[PBEsol] Mo1 Ta2 W1 [#216]: volume = 16.4 Å³ per atom
[r2SCAN] VF3 [Pm-3m]: magnetic moment = 0.50 μB per atom
[HSE06] Ge1 Pb2 Sn1 [#166]: lowest optical phonon at the zone centre (negative if imaginary) = 22.92 cm⁻¹
[PBEsol] O1 V2 [#164]: lowest optical phonon at the zone centre (negative if imaginary) = 98.53 cm⁻¹
[GFN1-xTB (tight binding)] Al6 B1 P7 [#160]: volume = 20.2 Å³ per atom
[MACE-MPA-0 (machine-learned potential)] Au1 Pt2 Zn1 [#119]: elastic constant C44 = 53.27 GPa, Poisson's ratio (Hill average) = 0.400, longitudinal speed of sound in a polycrystal = 3.516 km/s, transverse speed of sound in a polycrystal = 1.434 km/s, elastic Debye temperature = 192.6 K
[mBEEF] TaNb2MoP4 [P3m1]: formation energy = -0.84 eV per atom
[PET-MAD-S 1.6+D3(BJ) (machine-learned potential)] As1 Bi3 Se3 Te3 [#160], with the lattice vectors of Bi₃SbSe₃Te₃ (remark: without LO-TO splitting): highest zone-center phonon = 193 cm⁻¹